DFT results

compound & system & method & remark & ZPE(TS) − ZPE(free gas) − ZPE(empty glass) [eV] & zero-point contribution to the energy of reaction (referenced to the isolated molecule and pristine glass) [eV] \\
\hline
SrTiO$_{3}$ (amorphous) & reaction Ti-O + H2 → Ti-H + H-O of one molecule with one Ti-O bond, local environment of one typical 1.74 Å bond: 5 O around the attacked Ti, 1 Ti and 3 Sr around the departing O, with angles of 111°, 127° and 142° to the bond at the latter & r²SCAN+rVV10 & a learned potential made the glass; other bonds change too; reducing the cations instead may be far more favourable; the attacked bond doesn't fully break & 0.09 & 0.21 \\